Simulation summary

Crystal; Symmetry; Method; Remark; Highest optical phonon frequency at Γ [cm-1]
PdMg₅; P6̄2m, no. 189; HSE06; without LO-TO splitting; 301
Al5N2PAs2; R3m; PET-OMAD-S+D3(BJ) (machine-learned potential); without LO-TO splitting; 708